| crystal | space group | case | functional | remark | heat of formation [eV atom⁻¹] |
|---|---|---|---|---|---|
| Pb2Sb2O4ICl | Amm2 | - | WC | doubtful: it includes the strain energy of another functional's geometry | -1.25 |
| Cu2InAlS2Se2 | P1 | - | GGA-PBEsol | - | -0.58 |
| ZrS | P63/mmc | - | RPA@r²SCAN | - | -1.82 |
| AgSb | Pmma | - | r²SCAN | - | 0.10 |
| CsGeClBr2 | P4mm | - | GGA-PBEsol | - | -1.31 |
| FrZnAs | P-6m2 | - | r²SCAN-L | - | -0.49 |
| Sc3Ru2Co | P4/mmm | - | AM05 | doubtful: it includes the strain energy of another functional's geometry | -0.41 |
| Hf2Ti2Fe3Ir | P4mm | 2/2 SL | r²SCAN | doubtful | -0.38 |
| CsK2Au3As2 | R-3m | - | GGA-PBEsol | - | -0.47 |
| La2Au2AlInGa4 | Pmm2 | 2 + 2 superlattice | MACE-MPA-0 (machine-learned potential) | - | -0.64 |
| Ta3Fe2 | I4/mmm | - | r²SCAN | - | 0.01 |
| Ti2Ru3BiSb | R3m | 1/1 SL | LDA | doubtful: it includes the strain energy of another functional's geometry | -0.36 |